First-principles data

Compound, Space group, System, Functional, Remark, Result
calcite-type aluminum orthoborate, -, -, r2SCAN meta-GGA, -, median energy of optical transitions 14.77 eV
β-MoSi2, P6222, -, DFT (PBEsol), -, median energy of optical transitions 2.954 eV
lead(II) selenide (PbSe), I4/mmm, -, rev-vdW-DF2, -, median energy of optical transitions 2.578 eV
tetrabromosilane (SiBr4), I-43m, -, MGGAC, -, median energy of optical transitions 10.64 eV
Mg2LaTaO6, R-3, at 10 GPa, rMS-RPBEl, -, median energy of optical transitions 8.693 eV
lead orthogermanate (Pb2GeO4), I4/mmm, -, BEEF-vdW, -, median energy of optical transitions 5.674 eV
MgInCl5, Immm, -, r2SCAN meta-GGA, -, median energy of optical transitions 9.422 eV
8H-SiC, P63mc, +5.4% shear strain between [11-20] and [1-100], r2SCAN+rVV10, -, median energy of optical transitions 7.983 eV
LaSeO, Cmce, -, TASK, -, median energy of optical transitions 6.932 eV
ruthenium(VIII) oxide (RuO4), C2/c, "[100] axis strained by +1.5%, remaining dimensions unchanged", r2SCAN+D3(BJ), -, median energy of optical transitions 4.720 eV; strain energy per atom 0.180 meV/atom; applied uniaxial stress (σ > 0 for tension) 0.490 GPa
MgLi2SiS4, P1, -, B3LYP, -, median energy of optical transitions 8.226 eV
HgCd7S6Se2, P3m1, -, HSE06+BSE, -, median energy of optical transitions 4.519 eV
Cs2TlCl5, I4mm, -, r2SCAN+D3(BJ), -, median energy of optical transitions 9.517 eV
LaYbH2O4, Pm, -, DFT (PBEsol), 4f levels left out, median energy of optical transitions 9.456 eV
TlIF6, R-3m, on the lattice of CsIF6, DFT (PBEsol), -, median energy of optical transitions 7.607 eV
nitrogen (N), P6_3/mmc, at 1.5 GPa, r2SCAN+D3(BJ), -, median energy of optical transitions 11.75 eV